DFT results

Q: What does r²SCAN+U shifted to the HSE06 gap give for Sc4V2O9 (P-3c1)?
A: The refractive index at long wavelengths is 2.06, the electronic permittivity is 4.25, the refractive index at 589 nm is 2.11, the birefringence at long wavelengths is 0.058, the birefringence at 589 nm is 0.063 and the Abbe number is 28.

Task: estimate the r²SCAN+rVV10 shifted to the HSE06 gap result for Fr2AgCmCl6 (Fm-3m).
Answer: refractive index at long wavelengths 1.74, electronic permittivity 3.03, refractive index at 589 nm 1.76, Abbe number 49, onset of direct absorption at 1 per μm 5.74 eV and theoretical onset above band gap 1.06 eV

Task: estimate the r²SCAN+rVV10 shifted to the HSE06 gap result for La3InS6 (Cmc21).
Answer: refractive index at long wavelengths 2.40, electronic permittivity 5.78, refractive index at 589 nm 2.54, birefringence at long wavelengths 0.067, birefringence at 589 nm 0.082 and Abbe number 14

Task: estimate the r²SCAN+U shifted to the HSE06 gap result for Li2CrO2F (P-3m1).
Answer: refractive index at long wavelengths 1.83, electronic permittivity 3.36, refractive index at 589 nm 1.86, birefringence at long wavelengths 0.113, birefringence at 589 nm 0.125 and Abbe number 39

Q: What does r²SCAN shifted to the HSE06 gap give for AcPuN2Br (P21/m)?
A: The refractive index at long wavelengths is 2.47, the electronic permittivity is 6.08, the refractive index at 589 nm is 2.57, the birefringence at long wavelengths is 0.476, the birefringence at 589 nm is 0.720 and the onset of direct absorption at 1 per μm is 1.89 eV.

Q: What does r²SCAN shifted to the HSE06 gap give for Zn3GaB6PO12 (R3m)?
A: The refractive index at long wavelengths is 1.84, the electronic permittivity is 3.40, the refractive index at 589 nm is 1.87, the birefringence at long wavelengths is 0.023, the birefringence at 589 nm is 0.026 and the Abbe number is 46.

Task: estimate the r²SCAN+rVV10 shifted to the HSE06 gap result for MnSb2Se4 (C2/m).
Answer: refractive index at long wavelengths 3.58, electronic permittivity 12.8, refractive index at 589 nm 4.74, birefringence at long wavelengths 0.390, birefringence at 589 nm 0.867 and onset of direct absorption at 1 per μm 1.60 eV

Q: What does r²SCAN shifted to the HSE06 gap give for AcZnTaO5 (C2/c)?
A: The refractive index at long wavelengths is 2.00, the electronic permittivity is 4.01, the refractive index at 589 nm is 2.04, the birefringence at long wavelengths is 0.062, the birefringence at 589 nm is 0.065 and the Abbe number is 36.

Q: What does r²SCAN+rVV10 shifted to the HSE06 gap give for spinel Er2MgSe4 (remark: 4f levels left out)?
A: The refractive index at long wavelengths is 2.40, the electronic permittivity is 5.74, the refractive index at 589 nm is 2.56, the onset of direct absorption at 1 per μm is 3.09 eV, the theoretical onset above band gap is 0.91 eV and the onset of direct absorption at 10 per μm is 3.52 eV.

Q: What does r²SCAN shifted to the HSE06 gap give for Fe2Si3 (P-4c2)?
A: The refractive index at long wavelengths is 4.32, the electronic permittivity is 18.7, the refractive index at 589 nm is 5.64, the birefringence at long wavelengths is 0.259, the birefringence at 589 nm is 0.836 and the onset of direct absorption at 1 per μm is 1.50 eV.

Q: What does r²SCAN shifted to the HSE06 gap give for Gd3RuO7 (Cmcm)?
A: The refractive index at long wavelengths is 2.33, the electronic permittivity is 5.43, the refractive index at 589 nm is 2.50, the birefringence at long wavelengths is 0.036, the birefringence at 589 nm is 0.066 and the onset of direct absorption at 1 per μm is 2.40 eV.

Task: estimate the r²SCAN+rVV10 shifted to the HSE06 gap result for C14H17NO2S3 (P-1).
Answer: refractive index at long wavelengths 1.79, electronic permittivity 3.21, refractive index at 589 nm 1.84, birefringence at long wavelengths 0.226, birefringence at 589 nm 0.261 and Abbe number 23

Experimentally, CsBr (Pm-3m) has a refractive index of 1.6971 (at 589 nm, 297 K) and an electronic permittivity of 2.78.
Task: estimate the r²SCAN+rVV10 shifted to the HSE06 gap result for rock-salt CsBr (Fm-3m).
Answer: refractive index at long wavelengths 1.62, electronic permittivity 2.62, refractive index at 589 nm 1.64, Abbe number 38, onset of direct absorption at 1 per μm 5.58 eV and theoretical onset above band gap 0.01 eV

Task: estimate the r²SCAN+U shifted to the HSE06 gap result for Mg14ZnMnO16 (Pmmm).
Answer: refractive index at long wavelengths 1.74, electronic permittivity 3.03, refractive index at 589 nm 1.76, birefringence at long wavelengths 0.010, birefringence at 589 nm 0.012 and Abbe number 55

Q: What does r²SCAN shifted to the HSE06 gap give for Zn2NpO2(PO4)2 (C2/m)?
A: The refractive index at long wavelengths is 1.83, the electronic permittivity is 3.35, the refractive index at 589 nm is 1.87, the birefringence at long wavelengths is 0.112, the birefringence at 589 nm is 0.112 and the Abbe number is 26.

Task: estimate the r²SCAN+U shifted to the HSE06 gap result for RbU2O6 (Imma).
Answer: refractive index at long wavelengths 1.94, electronic permittivity 3.76, refractive index at 589 nm 2.00, birefringence at long wavelengths 0.015, birefringence at 589 nm 0.011 and Abbe number 21